DFT results

MoAlN2 (I41/amd)
functional: PBEsol+DMFT
largest lasting moment of a d shell in the paramagnet: 0.260 μB
largest instantaneous moment of a d shell: 1.706 μB
mass enhancement of the quasiparticles: 1.321

Ti2ZnSn (P4/mmm)
functional: PBEsol+DMFT
largest lasting moment of a d shell in the paramagnet: 0.337 μB
largest instantaneous moment of a d shell: 1.702 μB
mass enhancement of the quasiparticles: 1.355

LaRhP (I4_1md)
functional: PBEsol+DMFT
largest lasting moment of a d shell in the paramagnet: 0.078 μB
largest instantaneous moment of a d shell: 1.181 μB
mass enhancement of the quasiparticles: 1.063

L21 NbCo2Al, under +3% shear between [001] and [110]
functional: PBEsol+DMFT
largest lasting moment of a d shell in the paramagnet: 0.559 μB
largest instantaneous moment of a d shell: 1.709 μB
mass enhancement of the quasiparticles: 2.031

MnZnGa (P4/nmm)
functional: PBEsol+DMFT
largest lasting moment of a d shell in the paramagnet: 2.838 μB
largest instantaneous moment of a d shell: 3.165 μB

NbAu3 (R-3m)
functional: PBEsol+DMFT
largest lasting moment of a d shell in the paramagnet: 1.504 μB
largest instantaneous moment of a d shell: 2.279 μB

VZrCN (I4_1md)
functional: PBEsol+DMFT
largest lasting moment of a d shell in the paramagnet: 0.530 μB
largest instantaneous moment of a d shell: 1.846 μB
mass enhancement of the quasiparticles: 1.520

TiSi2C3 (Pmm2)
functional: PBEsol+DMFT
largest lasting moment of a d shell in the paramagnet: 0.006 μB
largest instantaneous moment of a d shell: 1.436 μB

RuPtAl2 (P4/mmm)
functional: PBEsol+DMFT
largest lasting moment of a d shell in the paramagnet: 0.014 μB
largest instantaneous moment of a d shell: 1.362 μB
mass enhancement of the quasiparticles: 1.062

MgMoNi2C (P4/mmm), with the lattice vectors of MgFeNi2C
functional: PBEsol+DMFT
largest lasting moment of a d shell in the paramagnet: 0.590 μB
largest instantaneous moment of a d shell: 1.752 μB

V2In (I4/mmm), +3% axial strain in the [001] direction
functional: PBEsol+DMFT
largest lasting moment of a d shell in the paramagnet: 0.305 μB
largest instantaneous moment of a d shell: 1.939 μB
mass enhancement of the quasiparticles: 1.384

L10 MnPd (P4/mmm), -0.75% uniaxial strain along [110]
functional: PBEsol+DMFT
largest lasting moment of a d shell in the paramagnet: 3.978 μB
largest instantaneous moment of a d shell: 4.056 μB

L12 CrCo3 (Pm-3m)
functional: PBEsol+DMFT
largest lasting moment of a d shell in the paramagnet: 0.806 μB
largest instantaneous moment of a d shell: 2.246 μB
mass enhancement of the quasiparticles: 1.742

Hf2Co4AgAu (I4/mmm)
functional: PBEsol+DMFT
largest lasting moment of a d shell in the paramagnet: 0.378 μB
largest instantaneous moment of a d shell: 1.438 μB
mass enhancement of the quasiparticles: 1.706

ferrous pyrophosphate (Fe2P2O7) (C2/m)
functional: PBEsol+DMFT
largest lasting moment of a d shell in the paramagnet: 3.874 μB
largest instantaneous moment of a d shell: 3.891 μB

LiCo2Si (Fm-3m)
functional: PBEsol+DMFT
largest lasting moment of a d shell in the paramagnet: 0.113 μB
largest instantaneous moment of a d shell: 1.333 μB
mass enhancement of the quasiparticles: 1.384

MoRuSi (I4mm)
functional: PBEsol+DMFT
largest lasting moment of a d shell in the paramagnet: 0.127 μB
largest instantaneous moment of a d shell: 1.750 μB
mass enhancement of the quasiparticles: 1.119

NbCo5 (Cmmm), on the lattice of NbIr5
functional: PBEsol+DMFT
largest lasting moment of a d shell in the paramagnet: 1.253 μB
largest instantaneous moment of a d shell: 1.804 μB
mass enhancement of the quasiparticles: 3.737

MnRh2Ga (Fm-3m), +0.75% axial strain in the [001] direction
functional: PBEsol+DMFT
largest lasting moment of a d shell in the paramagnet: 3.894 μB
largest instantaneous moment of a d shell: 4.012 μB

MnV3Se8 (P-3m1)
functional: PBEsol+DMFT
largest lasting moment of a d shell in the paramagnet: 3.042 μB
largest instantaneous moment of a d shell: 3.298 μB

Rb2PdF2Br2 (Pmm2)
functional: PBEsol+DMFT
largest lasting moment of a d shell in the paramagnet: 0.010 μB
largest instantaneous moment of a d shell: 0.821 μB

Ta2CoRu5 (I4/mmm), at 3 GPa
functional: PBEsol+DMFT
largest lasting moment of a d shell in the paramagnet: 0.320 μB
largest instantaneous moment of a d shell: 1.539 μB
mass enhancement of the quasiparticles: 1.272

Y2LuFeO (P4/mmm), 15 GPa
functional: PBEsol+DMFT
largest lasting moment of a d shell in the paramagnet: 1.890 μB
largest instantaneous moment of a d shell: 2.431 μB
mass enhancement of the quasiparticles: 3.271

Mo3TeS8 (R-3m)
functional: PBEsol+DMFT
largest lasting moment of a d shell in the paramagnet: 0.966 μB
largest instantaneous moment of a d shell: 2.019 μB
mass enhancement of the quasiparticles: 2.132

CuNi2Si (P4/mmm)
functional: PBEsol+DMFT
largest lasting moment of a d shell in the paramagnet: 0.061 μB
largest instantaneous moment of a d shell: 0.978 μB
mass enhancement of the quasiparticles: 1.223

Mg3Ti2Ru (P4/mmm)
functional: PBEsol+DMFT
largest lasting moment of a d shell in the paramagnet: 0.319 μB
largest instantaneous moment of a d shell: 1.687 μB
mass enhancement of the quasiparticles: 1.249

Co4Ni (Immm)
functional: PBEsol+DMFT
largest lasting moment of a d shell in the paramagnet: 0.907 μB
largest instantaneous moment of a d shell: 1.651 μB
mass enhancement of the quasiparticles: 2.378

vanadium digermanide (VGe2) (P6_222), with the lattice vectors of TiGe2
functional: PBEsol+DMFT
largest lasting moment of a d shell in the paramagnet: 0.426 μB
largest instantaneous moment of a d shell: 1.983 μB
mass enhancement of the quasiparticles: 1.395

CoCu5 (P4/mmm), +0.75% axial strain in the [001] direction
functional: PBEsol+DMFT
largest lasting moment of a d shell in the paramagnet: 1.177 μB
largest instantaneous moment of a d shell: 1.674 μB
mass enhancement of the quasiparticles: 3.110

TiFe4Pd (F-43m), on the lattice of ZrFe4Pd
functional: PBEsol+DMFT
largest lasting moment of a d shell in the paramagnet: 1.718 μB
largest instantaneous moment of a d shell: 2.355 μB
mass enhancement of the quasiparticles: 3.957

Nb2Mo3 (R-3m), 6 GPa
functional: PBEsol+DMFT
largest lasting moment of a d shell in the paramagnet: 0.088 μB
largest instantaneous moment of a d shell: 1.750 μB
mass enhancement of the quasiparticles: 1.089

Zr2TiCu (P4/mmm)
functional: PBEsol+DMFT
largest lasting moment of a d shell in the paramagnet: 0.083 μB
largest instantaneous moment of a d shell: 1.635 μB
mass enhancement of the quasiparticles: 1.042